Calculated properties

Calculations on the gas-phase reaction MoCl5 → MoCl4 + Cl with PBE0-D3(BJ) yield a Mo-Cl bond length to the leaving ligand in the reactant of 2.291 Å, a summed Wiberg-Mayer bond order to the departing ligand of 0.89, a relaxed bond stiffness (inverse compliance) of the bond being cleaved of 210 N/m, a net Bader charge on the leaving group in the reactant of -0.46 e and a De to unrelaxed fragments of 248 kJ/mol.
With PBE0-D3(BJ), we obtain for the gas-phase reaction MoF5Cl → MoF5 + Cl a Mo-Cl bond length to the leaving ligand in the reactant of 2.246 Å, a summed Wiberg-Mayer bond order to the departing ligand of 1.03, a relaxed bond stiffness (inverse compliance) of the bond being cleaved of 272 N/m, a net Bader charge on the leaving group in the reactant of -0.38 e and a De to unrelaxed fragments of 312 kJ/mol.
Calculations on the gas-phase reaction MoCl3(NH2)2 → MoCl2(NH2)2 + Cl with PBE0-D3(BJ) yield a Mo-Cl bond length to the leaving ligand in the reactant of 2.305 Å, a summed Wiberg-Mayer bond order to the departing ligand of 0.83, a relaxed bond stiffness (inverse compliance) of the bond being cleaved of 193 N/m, a net Bader charge on the leaving group in the reactant of -0.52 e and a De to unrelaxed fragments of 323 kJ/mol.
Calculations on the gas-phase reaction MoCl4(PMe3)2 → MoCl3(PMe3)2 + Cl with PBE0-D3(BJ) yield a Mo-Cl bond length to the leaving ligand in the reactant of 2.349 Å, a summed Wiberg-Mayer bond order to the departing ligand of 0.75, a relaxed bond stiffness (inverse compliance) of the bond being cleaved of 159 N/m, a net Bader charge on the leaving group in the reactant of -0.58 e and a De to unrelaxed fragments of 355 kJ/mol.